{"formula": "single Sr atom on freestanding 1H-MoS2 monolayer with one S vacancy in the top S layer", "case": "at its adsorption site for approach from above", "xc": "r2SCAN+rVV10", "nearest-neighbor Sr–S distance [Å]": 3.24}